DFT results

In experiments on MgSiO3 (enstatite, Pbca), the density is 3.18 g/cm³. high-pressure clinoenstatite (magnesium metasilicate) was studied in r2SCAN, where its density ρ equals 3.30 g/cm³, its formation energy ΔEcp relative to the most competing phases equals 9 meV/atom and its E_coh equals 6.04 eV per atom.
Within r2SCAN, Al2TaO5 [P1] is found to have a density ρ of 6.79 g/cm³ and a formation energy ΔEcp relative to the most competing phases of 62 meV/atom.
Within r2SCAN, Ca3Y2Sb4 [Pna2_1, orthorhombic] is found to have a density ρ of 4.82 g/cm³, a formation energy ΔEcp relative to the most competing phases of 23 meV/atom and an E_coh of 4.04 eV per atom.
Within r2SCAN, InWN3 [I2_12_12_1, orthorhombic] is found to have a density ρ of 8.67 g/cm³, a formation energy ΔEcp relative to the most competing phases of 175 meV/atom and an E_coh of 5.09 eV per atom.
Within r2SCAN, LaNbSn2 [C2/m, monoclinic] is found to have a density ρ of 7.35 g/cm³, a formation energy ΔEcp relative to the most competing phases of 62 meV/atom, an E_coh of 4.77 eV per atom and a density of states at the Fermi level of 0.53 per eV per atom.
As measured, SrZrO3 (perovskite, Pnma) has a density of 5.458 g/cm³ (from unit-cell volume). SrZrO3 (strontium zirconium trioxide) [R-3, rhombohedral] was studied in r2SCAN, where its density ρ equals 5.03 g/cm³, its formation energy ΔEcp relative to the most competing phases equals 69 meV/atom and its E_coh equals 6.72 eV per atom.
Within r2SCAN, Ba3B19O7 [P21] is found to have a density ρ of 4.17 g/cm³, a formation energy ΔEcp relative to the most competing phases of 43 meV/atom and an E_coh of 6.33 eV per atom.
Within r²SCAN+U, InTiO3 [P2_1/c, monoclinic] is found to have a density ρ of 4.99 g/cm³ and a formation energy ΔEcp relative to the most competing phases of 49 meV/atom.
As measured, CaCO3 (calcite (Iceland spar), R-3c) has a density of 2.7 g/cm³ (290 K). CaCO3 (calcium carbonate) [P2_1/c, monoclinic] was studied in PBEsol, where its density ρ equals 3.44 g/cm³ and its formation energy ΔEcp relative to the most competing phases equals 240 meV/atom.
Within r²SCAN+rVV10, Sb3Te5 [C2/m, monoclinic] is found to have a density ρ of 6.36 g/cm³, a formation energy ΔEcp relative to the most competing phases of 2 meV/atom and a density of states at the Fermi level of 0.01 per eV per atom.
Experimentally, V2O5 (orthorhombic, Pmmn) has a cohesive energy of 3802 kJ/mol (atomization energy at 0 K). Experimentally, V2O5 (shcherbinaite, Pmmn) has a density of 3.36 g/cm³ (synthetic). V2O5 (divanadium pentoxide) [C2/m, monoclinic] was studied in r²SCAN+rVV10, where its density ρ equals 3.36 g/cm³, its formation energy ΔEcp relative to the most competing phases equals 52 meV/atom and its E_coh equals 5.87 eV per atom.
ZrRu2O5 [Pmn2_1, orthorhombic] was studied in r2SCAN, where its density ρ equals 6.66 g/cm³, its formation energy ΔEcp relative to the most competing phases equals 103 meV/atom and its density of states at the Fermi level equals 0.25 per eV per atom.
TiCr2Ir3 [P4/mmm, tetragonal] was studied in r2SCAN, where its density ρ equals 14.28 g/cm³, its formation energy ΔEcp relative to the most competing phases equals 37 meV/atom, its E_coh equals 5.99 eV per atom and its density of states at the Fermi level equals 0.76 per eV per atom.
Hg3Bi2P4 [P4/mmm, tetragonal] was studied in r²SCAN+rVV10, where its density ρ equals 8.86 g/cm³, its formation energy ΔEcp relative to the most competing phases equals 208 meV/atom, its E_coh equals 2.18 eV per atom and its density of states at the Fermi level equals 0.39 per eV per atom.
TlGeSe3 [Pbca, orthorhombic] was studied in r2SCAN, where its density ρ equals 5.52 g/cm³, its formation energy ΔEcp relative to the most competing phases equals 32 meV/atom and its E_coh equals 3.06 eV per atom.
Within r2SCAN, SnGe2Si [I-42d, tetragonal] is found to have a density ρ of 4.92 g/cm³, a formation energy ΔEcp relative to the most competing phases of 38 meV/atom and an E_coh of 3.88 eV per atom.
Within r2SCAN, La2PdIrO6 [C2/m, monoclinic] is found to have a density ρ of 8.28 g/cm³, a formation energy ΔEcp relative to the most competing phases of 76 meV/atom and an E_coh of 5.84 eV per atom.
Within r²SCAN+rVV10, K2Ag4Te3 [C2/m, monoclinic] is found to have a density ρ of 5.84 g/cm³, a formation energy ΔEcp relative to the most competing phases of 6 meV/atom and an E_coh of 2.98 eV per atom.
HgGaTeSeI [Cm] was studied in r²SCAN+rVV10, where its density ρ equals 6.32 g/cm³ and its E_coh equals 2.50 eV per atom.
Fe3GaO6 [C2/m, monoclinic] was studied in r²SCAN+U, where its density ρ equals 5.10 g/cm³ and its formation energy ΔEcp relative to the most competing phases equals 65 meV/atom.
Nd2NiHfAs2F4 [P3m1, trigonal] was studied in HSE06, where its density ρ equals 7.80 g/cm³ and its formation energy ΔEcp relative to the most competing phases equals 37 meV/atom.
Ti7Tc3O20 [I41md] was studied in r²SCAN+U, where its density ρ equals 4.93 g/cm³ and its formation energy ΔEcp relative to the most competing phases equals 9 meV/atom.
Within r2SCAN, Cs4NaAgBi2 [C2/m, monoclinic] is found to have a density ρ of 4.77 g/cm³ and an E_coh of 1.88 eV per atom.
Hf5Fe2Cu [P3m1] was studied in r2SCAN, where its density ρ equals 12.44 g/cm³, its formation energy ΔEcp relative to the most competing phases equals 55 meV/atom, its E_coh equals 5.73 eV per atom and its density of states at the Fermi level equals 0.62 per eV per atom.